First-principles data

Q: What does rev-vdW-DF2 give for O6PdPtSe2 (P-1, No. 2) (remark: doubtful: the cell and its end members may not have kept one structure)?
A: The alloy formation enthalpy from the P21/m parent compounds PdSeO3 and PtSeO3 is -1.138 meV atom⁻¹.